First-principles data

At the r2SCAN-D4//ωB97X-D3(BJ) level, gaseous BMe2(NH3) (name: amminedimethylboron) (remark: not checked against measurements; the ion is at best metastable; a dipole-bound anion wouldn't show in this basis) shows an adiabatic electron affinity (the anion is in loosely held pieces) of -0.70 eV.